crystal  space group  method  result
Ru₃MgSc₄  P4/mmm  DFT (r2SCAN)  elastic constant C11 213 GPa; elastic constant C12 63.3 GPa; elastic constant C13 57.3 GPa; elastic constant C33 111 GPa; elastic constant C44 42.3 GPa; elastic constant C66 36.1 GPa
V₁₂O₂₉  P1̄  r2SCAN+U  elastic constant C45 -0.1 GPa; elastic constant C46 -0.1 GPa; elastic constant C56 0.7 GPa
ZnAg₃Sr₄  Pmm2  DFT (r2SCAN)  elastic constant C11 39.7 GPa; elastic constant C12 23.8 GPa; elastic constant C13 21.6 GPa; elastic constant C22 48.7 GPa; elastic constant C23 24.1 GPa; elastic constant C33 35.6 GPa
ZnMoZrHf  P4mm  DFT (r2SCAN)  elastic constant C11 207 GPa; elastic constant C12 111 GPa; elastic constant C13 89.5 GPa; elastic constant C33 162 GPa; elastic constant C44 29.5 GPa; elastic constant C66 60.6 GPa
Ir₂NdB₂  Fddd  DFT (r2SCAN)  elastic constant C11 238 GPa; elastic constant C12 160 GPa; elastic constant C13 205 GPa; elastic constant C22 343 GPa; elastic constant C23 135 GPa; elastic constant C33 262 GPa
FeCo3  C2/m  DFT (r2SCAN)  elastic constant C46 0.4 GPa
CuSr₂Ge₂  C2/m  DFT (r2SCAN)  elastic constant C44 37.8 GPa; elastic constant C55 34.1 GPa; elastic constant C66 28.0 GPa; elastic constant C15 -8.9 GPa; elastic constant C25 3.4 GPa; elastic constant C35 -13.5 GPa
TaGaBa₄O₈  Cmmm  DFT (r2SCAN)  elastic constant C44 43.1 GPa; elastic constant C55 45.1 GPa; elastic constant C66 42.2 GPa